{"compound": "c-Si", "system": "defect pair of a Ga substitutional and an In substitutional, charge -1, spin 1/2, about C3v symmetry, nucleus: In with 3 Si at 2.52 Å and 1 Ga at 2.68 Å, part of the defect, 2.68 Å from the atom with the most spin", "method": "r²SCAN on HSE06 geometries", "net spin on the atom (in its Voronoi cell) [electrons]": 0.214}
{"compound": "4H-SiC", "system": "substitutional Ni on the Si site, 4H polytype, charge 0, spin 1, on the hexagonal site of Si, about Cs symmetry, nucleus: Si with 4 C at 1.87 to 1.89 Å, 3.11 Å from the atom with the most spin, mean of 2 alike", "method": "r²SCAN on HSE06 geometries", "net spin on the atom (in its Voronoi cell) [electrons]": 0.014}